Simulation summary

Q: What does r2SCAN give for rhombohedral Sr<sub>2</sub>Al<sub>2</sub>TiGeO<sub>6</sub>(BO<sub>3</sub>)<sub>2</sub> (space group No. 148)?
A: The magnetic moment is 0.00 μB/atom.

Task: estimate the r2SCAN result for Li2AlNb2VO10 (space group I4/m).
Answer: magnetic moment 0.00 μB/atom

Q: What does r2SCAN give for orthorhombic YZr<sub>2</sub>Co<sub>2</sub>NiSb<sub>3</sub> (space group No. 44)?
A: The magnetic moment is 0.00 μB/atom.

Q: What does HSE06 give for monoclinic Ga<sub>4</sub>Ge<sub>3</sub>O<sub>12</sub> (space group No. 12)?
A: The magnetic moment is 0.00 μB/atom.

Q: What does r2SCAN+U give for monoclinic K<sub>4</sub>Ti<sub>9</sub>O<sub>20</sub> (space group No. 5)?
A: The magnetic moment is 0.00 μB/atom.

Q: What does r2SCAN give for ScMgB4 (space group Pmmm)?
A: The magnetic moment is 0.00 μB/atom.

Q: What does r2SCAN give for orthorhombic W<sub>3</sub>O<sub>8</sub> (space group No. 55)?
A: The magnetic moment is 0.00 μB/atom.

Q: What does r2SCAN give for Ta8MoGa2Sn (space group Cccm)?
A: The magnetic moment is 0.00 μB/atom.

Task: estimate the r2SCAN result for orthorhombic Li<sub>2</sub>TiS<sub>3</sub> (space group No. 70).
Answer: magnetic moment 0.00 μB/atom

Q: What does r2SCAN give for MgZn4Be3Te8 (space group P1)?
A: The magnetic moment is 0.00 μB/atom.

Task: estimate the r2SCAN result for hexagonal HfCo<sub>5</sub> (space group No. 191).
Answer: magnetic moment 1.25 μB/atom

Task: estimate the r2SCAN result for cubic NbV<sub>2</sub>O<sub>7</sub> (space group No. 205) (remark: the magnetic order is undecided).
Answer: magnetic moment 0.08 μB/atom

Task: estimate the r2SCAN result for hexagonal Be<sub>3</sub>N (space group No. 182).
Answer: magnetic moment 0.00 μB/atom

Task: estimate the r2SCAN+rVV10 result for AuGeSiP3 (space group Cc).
Answer: magnetic moment 0.00 μB/atom

Q: What does r2SCAN+rVV10 give for monoclinic LiAsSeS (space group No. 9)?
A: The magnetic moment is 0.00 μB/atom.

Task: estimate the r2SCAN result for rhombohedral Li<sub>2</sub>BaTb<sub>2</sub>Sc<sub>2</sub>Te<sub>6</sub> (space group No. 166) (remark: 4f moments left out).
Answer: magnetic moment 0.00 μB/atom

Task: estimate the HSE06 result for tetragonal ZnMnS<sub>2</sub> (space group No. 122).
Answer: magnetic moment 0.00 μB/atom

Q: What does r2SCAN+rVV10 give for orthorhombic K<sub>2</sub>BaHgSb<sub>2</sub> (space group No. 26)?
A: The magnetic moment is 0.00 μB/atom.

Task: estimate the r2SCAN result for Na2SnGeS3 (space group Cm).
Answer: magnetic moment 0.00 μB/atom

Q: What does r2SCAN give for trigonal Sc<sub>4</sub>In<sub>2</sub>O<sub>9</sub> (space group No. 165)?
A: The magnetic moment is 0.00 μB/atom.

Q: What does r2SCAN give for tetragonal Mg<sub>8</sub>CuAg<sub>2</sub>In<sub>3</sub> (space group No. 123)?
A: The magnetic moment is 0.00 μB/atom.

Q: What does r2SCAN+D3 give for CdSiTe3 (space group P-31m)?
A: The magnetic moment is 0.00 μB/atom.

Task: estimate the r2SCANh result for monoclinic Ti<sub>3</sub>SnPo<sub>4</sub>O<sub>16</sub> (space group No. 5).
Answer: magnetic moment 0.00 μB/atom

Task: estimate the r2SCAN result for orthorhombic Rh<sub>5</sub>Si<sub>3</sub> (space group No. 55).
Answer: magnetic moment 0.00 μB/atom